formula; space group; functional; EFG Vzz (Sc) [×10²¹ V/m²]; electric field gradient asymmetry η at the scandium nucleus; absolute value of the nuclear quadrupole coupling constant of scandium [MHz]; highest Sc NQR frequency [MHz]; EFG Vzz (Sn) [×10²¹ V/m²]; electric field gradient asymmetry η at the tin nucleus
triclinic ScZr3Sn; P-1, no. 2; r2SCAN; -2.44; 0.68; 13.0; 2.65; -4.78; 0.70